Task: estimate the transition-state theory on optB88-vdW//r2SCAN+rVV10 (no better than guessing on published processes) result for the initial uptake of bis(ethylcyclopentadienyl)ruthenium after the inhibitor butanal (100 Pa; a full layer wherever it stays) on bare Ru(0001) vs. hydroxylated m-ZrO$_{2}$($\bar{1}$11), σ(μ-OH) = 4.5 nm⁻² (partial pressure of the precursor: 10 Pa) (remark: r2SCAN+rVV10 missed its lab check on sticking probabilities; first steps on ideal surfaces, not a film's selectivity; this approach missed its lab check on selectivity; uptake on Ru(0001) is rough; uptake on ZrO2 is rough).
Answer: log10 of the uptake rate ratio of Ru(0001) to ZrO$_{2}$ at 150 °C 1.7, log10 of the uptake rate ratio of Ru(0001) to ZrO$_{2}$ at 250 °C 1.4 and log10 of the uptake rate ratio of Ru(0001) to ZrO$_{2}$ at 350 °C 1.2